Q: What does LDA give for Al1 P1 S4 in #112 (biaxial ε∥ = +3%, (001) plane)?
A: The lowest ω_opt(Γ) (< 0 if imaginary) is 76.62 cm-1.

Task: estimate the PET-OMAD-S (machine-learned potential) result for B4 Rh5 in #194 (uniaxial [11-20] strain of -1.5%, laterally clamped).
Answer: strain energy 2.971 meV/atom and uniaxial stress (+ tensile, − compressive) -6.083 GPa